formula, symmetry, method, result
LaMg₂GaSn, I4mm, r²SCAN, Bader volume averaged over La sites 26.1 Å^3; Bader volume averaged over Mg sites 7.9 Å^3; Bader volume averaged over Ga sites 38.2 Å^3; Bader volume averaged over Sn sites 43.5 Å^3
La₃Y₃ScSe₈, R-3m, r2SCAN+rVV10, Bader volume averaged over La sites 23.1 Å^3; Bader volume averaged over Y sites 15.8 Å^3; Bader volume averaged over Sc sites 11.8 Å^3; Bader volume averaged over Se sites 34.0 Å^3
Tl₂PbTa₂O₇, I4/mmm, r²SCAN, Bader volume averaged over Tl sites 27.3 Å^3; Bader volume averaged over Pb sites 18.8 Å^3; Bader volume averaged over Ta sites 9.0 Å^3; Bader volume averaged over O sites 13.2 Å^3
CeSeSI₂, C2/m, r2SCAN+rVV10, Bader volume averaged over Ce sites 19.3 Å^3; Bader volume averaged over Se sites 33.2 Å^3; Bader volume averaged over S sites 28.6 Å^3; Bader volume averaged over I sites 46.3 Å^3
Ba3AlAs3, Pnma, r2SCAN+rVV10, Bader volume averaged over Ba sites 29.2 Å^3; Bader volume averaged over Al sites 10.0 Å^3; Bader volume averaged over As sites 41.9 Å^3
CsLi₂BrCl₂, Cmcm, r2SCAN+rVV10, Bader volume averaged over Cs sites 39.4 Å^3; Bader volume averaged over Li sites 3.5 Å^3; Bader volume averaged over Br sites 41.6 Å^3; Bader volume averaged over Cl sites 37.3 Å^3
Ti₂MoB₂, P4/mbm, r²SCAN, Bader volume averaged over Ti sites 8.9 Å^3; Bader volume averaged over Mo sites 16.6 Å^3; Bader volume averaged over B sites 11.4 Å^3
Ca₂Pd₃PtGe₄, P-4m2, r²SCAN, Bader volume averaged over Ca sites 13.8 Å^3; Bader volume averaged over Pd sites 21.3 Å^3; Bader volume averaged over Pt sites 23.5 Å^3; Bader volume averaged over Ge sites 18.1 Å^3